Calculated properties

Calculations on an M-phase (P21/c) ZrO2 (-101) film with 8 layers of metal ions and vacuum on both sides (O → NH substitution, 1 per 35 Å² on each side) with r²SCAN+rVV10 (remark: not checked against measurements) yield a surface stress along the cell's 5.23 Å edge (positive if tensile) of -1.88 N/m, a surface stress perpendicular to the cell's 5.23 Å edge (positive if tensile) of 4.20 N/m and a magnitude of the shear surface stress along the cell's 5.23 Å edge of 0.01 N/m.